Computed values

Zr2OSe3 (space group P-3m1) by HSE06 => calculated minimum direct energy gap 1.68 eV